Within r²SCAN, Sc3Te4 (I-43d) (remark: the magnetic order is undecided) is found to have a maximum on-site magnetic moment of 0.15 μB, a μ_0M of 0.04 T, an absolute spin polarisation at the Fermi level of 38 % and an energy of the lowest non-ferromagnetic order relative to the ferromagnetic state of 2 meV per magnetic atom. Ba2YMoO6 (Fm-3m) was studied in r²SCAN, where its maximum on-site magnetic moment equals 0.52 μB, its μ_0M equals 0.08 T, its absolute spin polarisation at the Fermi level equals 100 % and its energy of the lowest non-ferromagnetic order relative to the ferromagnetic state equals 25 meV per magnetic atom. Within r2SCAN+U, Li5MnF8 (Cmmm) (remark: the magnetic order is undecided) is found to have a maximum on-site magnetic moment of 3.28 μB, a μ_0M of 0.34 T and an energy of the lowest non-ferromagnetic order relative to the ferromagnetic state of 0.0 meV per magnetic atom. Sr3IrN3 (P63/m) was studied in r²SCAN, where its maximum on-site magnetic moment equals 0.17 μB, its μ_0M equals 0.08 T and its absolute spin polarisation at the Fermi level equals 66 %. Sc4Bi3 (I-43d) was studied in r2SCAN+rVV10, where its maximum on-site magnetic moment equals 0.52 μB, its μ_0M equals 0.20 T, its absolute spin polarisation at the Fermi level equals 99 % and its energy of the lowest non-ferromagnetic order relative to the ferromagnetic state equals 39 meV per magnetic atom. Within HSE, TaNbO4 (C2/m) is found to have a maximum on-site magnetic moment of 0.34 μB, a μ_0M of 0.00 T and an energy of the lowest non-ferromagnetic order relative to the ferromagnetic state of -6.8 meV per magnetic atom. Within r²SCAN, Nb2Co21B6 (Fm-3m) is found to have a maximum on-site magnetic moment of 2.10 μB, a μ_0M of 1.02 T, an absolute spin polarisation at the Fermi level of 39 % and an energy of the lowest non-ferromagnetic order relative to the ferromagnetic state of 18 meV per magnetic atom. Within r²SCAN, Nb3VS6 (P6322) (remark: the magnetic order is undecided) is found to have a maximum on-site magnetic moment of 1.80 μB, a μ_0M of 0.00 T, an absolute spin polarisation at the Fermi level of 0.00 % and an energy of the lowest non-ferromagnetic order relative to the ferromagnetic state of -3 meV per magnetic atom. Within r2SCAN+rVV10, NaMnCl4 (C2/c) is found to have a maximum on-site magnetic moment of 3.61 μB, a μ_0M of 0.00 T and an energy of the lowest non-ferromagnetic order relative to the ferromagnetic state of -15 meV per magnetic atom. Within r2SCAN+U, FeVO4·H2O (P-1) is found to have a maximum on-site magnetic moment of 3.98 μB, a μ_0M of 0.00 T and an energy of the lowest non-ferromagnetic order relative to the ferromagnetic state of -9 meV per magnetic atom. Within r²SCAN, Er3Tl (Pnma) (remark: 4f moments left out) is found to have a maximum on-site magnetic moment of 0.23 μB, a μ_0M of 0.18 T, an absolute spin polarisation at the Fermi level of 47 % and an energy of the lowest non-ferromagnetic order relative to the ferromagnetic state of 15 meV per magnetic atom. Cu3Mo2O8(OH)2 (P-1) was studied in r2SCAN+U (remark: the magnetic order is undecided), where its maximum on-site magnetic moment equals 0.69 μB, its μ_0M equals 0.00 T and its energy of the lowest non-ferromagnetic order relative to the ferromagnetic state equals -2 meV per magnetic atom. CrTi2O5 (P-1) was studied in r2SCAN+U, where its maximum on-site magnetic moment equals 2.44 μB, its μ_0M equals 0.00 T and its energy of the lowest non-ferromagnetic order relative to the ferromagnetic state equals -12 meV per magnetic atom. Within r²SCAN, Fe4CoAl2 (I4/mmm) is found to have a maximum on-site magnetic moment of 2.78 μB, a μ_0M of 1.33 T, an absolute spin polarisation at the Fermi level of 51 % and an energy of the lowest non-ferromagnetic order relative to the ferromagnetic state of 8 meV per magnetic atom. GaMoO4 (I41md) was studied in r2SCANh, where its maximum on-site magnetic moment equals 0.50 μB, its μ_0M equals 0.00 T and its energy of the lowest non-ferromagnetic order relative to the ferromagnetic state equals -16 meV per magnetic atom. Within r2SCAN+U, Cr4SiSe8 (F-43m) is found to have a maximum on-site magnetic moment of 3.03 μB, a μ_0M of 0.00 T and an energy of the lowest non-ferromagnetic order relative to the ferromagnetic state of -7 meV per magnetic atom.